First-principles data

Crystal, Case, Method, Remark, Result
"amorphous HfO2 with 6.7 OH per nm², carrying the product of Ru(tmm)(CO)3 → Ru(tmm)(CO)2* + CO", "reaction Ru(tmm)(CO)2* + H2 → RuH(CO)2(tmm·H)* (and then RuC6H8O2 leaves to the gas), 1.19 nm² slab cell, gas phase at 10 Pa", transition-state theory on rev-vdW-DF2//r²SCAN+rVV10, not checked against measurements; an upper limit; one patch of a glass that a learned potential made, "log10(net TOF / s⁻¹) at 150 °C, without competing reactions -3.9; log10(net TOF / s⁻¹) at 250 °C, without competing reactions -2.4; log10(net TOF / s⁻¹) at 350 °C, without competing reactions -1.4; log10(net TOF / s⁻¹) at 450 °C, without competing reactions -0.6"
bare Cu(111) surface, "reaction CoCp(CO)2 → Co(CO)2* + C5H5* (CoCp(CO)2 = dicarbonyl(cyclopentadienyl)cobalt) at a full inhibitor layer of aniline (bound by aniline → C6H6N* + ½ H2; 5.4 per nm²), 1.48 nm² slab cell, gas phase at 10 Pa", transition-state theory on optB88-vdW//r²SCAN+rVV10, "not checked against measurements; a surface atom is drawn up, over an unknown barrier; from a constrained structure, not a true saddle; its electronic state is in doubt; the final products' energy is unknown; with estimated vibrations", "log10(net TOF / s⁻¹) at 150 °C, without competing reactions -28.6; log10(net TOF / s⁻¹) at 250 °C, without competing reactions -23.3; log10(net TOF / s⁻¹) at 350 °C, without competing reactions -19.6"
bare Ru(0001) surface, "reaction Ni(dmap)2 → Ni(dmap)* + dmap* (Ni(dmap)2 = bis(1-dimethylamino-2-propoxo)nickel), 1.57 nm² slab cell, gas phase at 10 Pa", transition-state theory on rev-vdW-DF2//r²SCAN+rVV10, this method missed its lab check on sticking probabilities; its electronic state is in doubt; the adsorbed molecule has a nearly broken bond; the saddle may be that of another motion, "log10(net TOF / s⁻¹) at 150 °C, without competing reactions 4.2; log10(net TOF / s⁻¹) at 250 °C, without competing reactions 4.2; log10(net TOF / s⁻¹) at 350 °C, without competing reactions 4.1; log10(net TOF / s⁻¹) at 450 °C, without competing reactions 4.1"
bare W(110) surface, "reaction AlMe2(OiPr) → AlC4H10O* + CH3* (AlMe2(OiPr) = isopropoxodimethylaluminium) at a full inhibitor layer of aniline (bound by aniline → C6H6N* + ½ H2; 2.7 per nm²), 1.48 nm² slab cell, gas phase at 10 Pa", transition-state theory on optB88-vdW//r²SCAN+rVV10, "not checked against measurements; an unconfirmed saddle; the inhibitors move aside, over an unknown barrier; the product can fall back, so it assumes a further step that takes 1 s; the top may be a constrained point on the way into the layer; with estimated vibrations", "log10(net TOF / s⁻¹) at 150 °C, without competing reactions -12.2; log10(net TOF / s⁻¹) at 250 °C, without competing reactions -12.6; log10(net TOF / s⁻¹) at 350 °C, without competing reactions -13.1"
bare TiN(100), "reaction C12H28NSi* + H2 → SiMe2(nOct)(NMe2) + H* at a full inhibitor layer of (dimethylamino)dimethyl(octyl)silane (bound by SiMe2(nOct)(NMe2) → SiC12H28N* + ½ H2; 1.1 per nm²), 1.78 nm² cell, gas at 10 Pa", transition-state theory on rev-vdW-DF2//r²SCAN+rVV10, r2SCAN+rVV10 missed its lab check on layers' densities and losses; crowded by its periodic images; the reference surface relaxed to a lower form, "log10(net TOF / s⁻¹) at 150 °C, without competing reactions -8.0; log10(net TOF / s⁻¹) at 250 °C, without competing reactions -4.8; log10(net TOF / s⁻¹) at 350 °C, without competing reactions -3.5; log10(net TOF / s⁻¹) at 450 °C, without competing reactions -2.7"
α-cristobalite SiO2(101) with 4.9 single silanols per nm², "reaction O-H* + Hf(NEtMe)4 → O-Hf(NEtMe)3* + HNEtMe (Hf(NEtMe)4 = tetrakis(ethylmethylamido)hafnium), 1.63 nm² cell, gas at 10 Pa", transition-state theory on rev-vdW-DF2//r²SCAN+rVV10, this method missed its lab check on sticking probabilities; an upper limit; no saddle was found, "log10(net TOF / s⁻¹) at 150 °C, without competing reactions 4.1; log10(net TOF / s⁻¹) at 250 °C, without competing reactions 4.1; log10(net TOF / s⁻¹) at 350 °C, without competing reactions 4.0; log10(net TOF / s⁻¹) at 450 °C, without competing reactions 4.0"
wurtzite CoO(0001) with 5.7 bridging OH per nm² (a model of cobalt's native oxide), "reaction [C4H9S]* + MoCl5 → Cl* + [C4H9S]MoCl4 at a full inhibitor layer of butanethiol (bound by BuSH + OH* → C4H9S* + H2O; 5.7 per nm²), 1.40 nm² cell, gas at 10 Pa", transition-state theory on r²SCAN+rVV10, "not checked against measurements; from a constrained structure, not a true saddle; in the adsorbed product the ligand only bridges to the surface; its electronic state is in doubt; other bonds change too; the separated products may be too high; the top may be a constrained point on the way into the layer; with estimated vibrations", "log10(net TOF / s⁻¹) at 250 °C, without competing reactions -15.9; log10(net TOF / s⁻¹) at 400 °C, without competing reactions -12.5; log10(net TOF / s⁻¹) at 550 °C, without competing reactions -10.4"
bare Mo(110) surface, "reaction MoF6 → MoF5* + F* at a full inhibitor layer of acetic acid (bound by AcOH → C2H3O* + O* + ½ H2; 3.9 per nm²), 1.54 nm² slab cell, gas phase at 10 Pa", transition-state theory on optB88-vdW//r²SCAN+rVV10, "not checked against measurements; from a constrained structure, not a true saddle; other bonds change too; the adsorbed precursor is ionized, so this holds only at about one per cell; the product can fall back, so it assumes a further step that takes 1 s; with estimated vibrations", "log10(net TOF / s⁻¹) at 250 °C, without competing reactions 3.8; log10(net TOF / s⁻¹) at 400 °C, without competing reactions 0.4; log10(net TOF / s⁻¹) at 550 °C, without competing reactions -1.9"